DFT results

Compound, Symmetry, Theory, Remark, net magnetic moment μ [μ_B/atom]
orthorhombic InMoO₃, Pnma, r2SCAN+U, -, 0.0
MnSnS2, Pm, r2SCAN+rVV10, -, 0.0
monoclinic Zr₂Ge₃, C2/c, DFT-r2SCAN, -, 0.0
rhombohedral LuYMgSnO₆, R3, DFT-r2SCAN, -, 0.0
CoPtGa2O6, Pbam, r2SCAN+U, -, 0.0
Li2Ca2NdYF12, C2, r2SCAN0, 4f moments left out, 0.0
tetragonal Mn₂IrPd₅, P4/mmm, DFT-r2SCAN, -, 0.0
A15 trivanadium silicide, -, DFT-r2SCAN, the magnetic order is undecided, 0.2
tetragonal LiMn₂Pd₃, P4/mmm, DFT-r2SCAN, -, 0.0
cubic NaFe₅O₈, P4₃32, r2SCAN+U, -, 0.4
tetragonal SrRh₂Ge₄, P4/mmm, DFT-r2SCAN, the magnetic order is undecided, 0.0
orthorhombic Cu₂Be₂O₅, Pca2₁, DFT-r2SCAN, -, 0.0